Simulation summary

r²SCAN+rVV10 run on a-Ti21.5Hf4.6Ta4.6Zr2O67.4 (remark: a learned potential made the glass) finished: density ρ = 5.536 g/cm3, E = 132 GPa, mean coordination of the cations = 5.89, mean bond length ⟨d⟩ = 1.986 angstrom, energy of formation from the elements = -3.35 eV per atom
a learned potential run on a-GeSiAsSe (atomic ratio Ge:Si:As:Se = 18:15:11:56) finished: density ρ = 3.846 g/cm3, total atom concentration = 33.21 atoms/nm³, average coordination number = 2.767
r²SCAN+rVV10 run on amorphous Ge35Se45S20 (remark: a learned potential made the glass) finished: density ρ = 3.848 g/cm3, E = 19.2 GPa, average coordination number = 2.68, mean bond length ⟨d⟩ = 2.340 angstrom, energy of formation from the elements = -0.227 eV per atom
r²SCAN+rVV10 run on a-Hf–Al–O–N (28.3 at.% Hf, 8.5 at.% Al, 51.2 at.% O and 12 at.% N) (remark: a learned potential made the glass) finished: density ρ = 8.550 g/cm3, E = 162 GPa, mean coordination of the cations = 5.70, mean bond length ⟨d⟩ = 2.061 angstrom, energy of formation from the elements = -3.20 eV per atom
r²SCAN+rVV10 run on a-In33.7Mg4.9Sn2O59.4 (remark: a learned potential made the glass) finished: density ρ = 6.517 g/cm3, E = 114 GPa, mean coordination of the cations = 5.48, mean bond length ⟨d⟩ = 2.140 angstrom, energy of formation from the elements = -1.88 eV per atom
a learned potential run on amorphous As24Ge11.5Ga10Se54.5 finished: density ρ = 4.382 g/cm3, total atom concentration = 34.57 atoms/nm³, average coordination number = 2.759
r2SCAN run on FeAlB amorphous alloy (atomic ratio Fe:Al:B = 70:18:12) (remark: a learned potential made the glass) finished: density ρ = 6.493 g/cm3, average coordination number = 12.1, mean bond length ⟨d⟩ = 2.532 angstrom, energy of formation from the elements = -0.0214 eV per atom
r²SCAN+rVV10 run on a-Hf14.3Zr14.3Ba7.1O64.3 (remark: a learned potential made the glass) finished: density ρ = 6.847 g/cm3, E = 103 GPa, mean coordination of the cations = 6.50, mean bond length ⟨d⟩ = 2.272 angstrom, energy of formation from the elements = -3.63 eV per atom
r²SCAN+rVV10 run on a-Al17.2Ta11Hf6.2O65.6 (remark: a learned potential made the glass) finished: density ρ = 6.351 g/cm3, E = 123 GPa, mean coordination of the cations = 5.23, mean bond length ⟨d⟩ = 1.926 angstrom, energy of formation from the elements = -3.23 eV per atom
r²SCAN+rVV10 run on a-Si–Sr–La–O–N (24.3 at.% Si, 9.9 at.% Sr, 7 at.% La, 38.9 at.% O and 20 at.% N) (remark: a learned potential made the glass) finished: density ρ = 3.948 g/cm3, E = 88.8 GPa, mean coordination of the cations = 5.14, mean bond length ⟨d⟩ = 2.178 angstrom, energy of formation from the elements = -2.56 eV per atom
r²SCAN+rVV10 run on a-AsSbSe (atomic ratio As:Sb:Se = 9:36:55) (remark: a learned potential made the glass) finished: density ρ = 5.156 g/cm3, E = 19.8 GPa, average coordination number = 2.56, mean bond length ⟨d⟩ = 2.624 angstrom, energy of formation from the elements = -0.148 eV per atom
r²SCAN+rVV10 run on a-La–Al–O–N (27.6 at.% La, 14.2 at.% Al, 48.8 at.% O and 9.3 at.% N) (remark: a learned potential made the glass) finished: density ρ = 5.494 g/cm3, E = 91.3 GPa, mean coordination of the cations = 5.64, mean bond length ⟨d⟩ = 2.324 angstrom, energy of formation from the elements = -3.19 eV per atom